First-principles data

Crystal	Symmetry	System	Theory	Remark	Result
Cr2MgS4	Fd-3m	-	PBEsol	-	maximum local spin moment 2.886 Bohr magnetons
Hf3S2Se8Ta2	Cm	+2% equibiaxial strain in (010)	PBE	-	calculated E_gap 0.0 eV
cubic perovskite FeO3Sr	Pm-3m	-	PBE	-	D(E) averaged from about 0.2 eV below to about 0.2 eV above EF 0.216 states/eV per atom; spin polarisation near the Fermi level -27.18 %
AuCs2CuO2	C2/m	-	PBE+U+D4	-	lowest zone-centre optic mode frequency (negative when imaginary) 28.37 1/cm
ordered Ta0.5Nb0.5Co2	F-43m	FM ordering	AM05	doubtful: it includes the strain energy of another functional's geometry	E_form -0.2 eV atom⁻¹
N6SnV5	C2/m	-	r²SCAN	-	D(E) averaged from about 0.4 eV below to about 0.4 eV above EF 0.650 states/eV per atom
Ga4TeSe2S	P3m1	-	r2SCAN+D4	-	calculated E_gap 1.1 eV
AgAuCu2La4Se8	P2	-	PBEsol	-	calculated minimum direct band gap 0.954 eV
SnTe2	Fd-3m	-	HSE03	-	calculated E_gap 0.0 eV
ordered WS0.5Se1.5	C2/m	shear strain of +1.5% between the [010] and [100] directions	r2SCAN+D3(BJ)	doubtful	me* 0.51 m_e
IrLaO4Rb	I4mm	-	rSCAN	-	calculated E_gap 0.0 eV
ordered Mg0.25Cd0.75Te	Amm2	-	PBE	without LO-TO splitting	ω_max(Γ) 240 1/cm